Computed values

Crystal & Method & Result \\
\hline
Σ = 7 (123) CSL boundary in iridium decorated with S atoms in interstices 1 and 2 & PET-MAD (a learned potential, grain ang: 15, relaxed ang: 10) & segregation energy per point defect -1.37 eV; GB excess volume 1.36 Å \\
a Σ13(134) grain boundary in Cu with S in hole 1 & r2SCAN meta-GGA & segregation energy per point defect -0.788 eV; γGB 0.571 J/m2; GB excess volume 0.695 Å \\
Al for Si in plane 1 (site 5, with 1 Ti and 4 Si as neighbours) at a contact of amorphous Ti0.50Si0.50 on Si, wide sample 6 & a tunnelling model on HSE06 (VASP, unrelaxed) & log₁₀[ρc/(Ω cm²)] -8.75 \\
O_ads on Rh(111) (O₂ dose 100 L, dosing temperature 250 K) & r²SCAN (VASP) & adsorption energy of the last O atoms added -1.96 eV; average adsorption energy per O atom -2.01 eV \\